DFT results

Q: What does PET-OMat-S (machine-learned potential) give for the W-Mo-Pt compound WMo2Pt6 [C2/m] (remark: without LO-TO splitting)?
A: The highest Γ-point phonon frequency is 218 1/cm.

Q: What does PBE give for ZnGeTi2O6 [R3] (remark: without LO-TO splitting)?
A: The highest Γ-point phonon frequency is 647 1/cm.

Task: estimate the PBEsol result for potassium lithium zinc sulfide (KLiZnS2) [I-4m2] (remark: without LO-TO splitting).
Answer: highest Γ-point phonon frequency 436 1/cm

Q: What does PET-MAD-S 1.6 (machine-learned potential) give for InGaAlAs3 [P3m1] (remark: without LO-TO splitting)?
A: The highest Γ-point phonon frequency is 369 1/cm.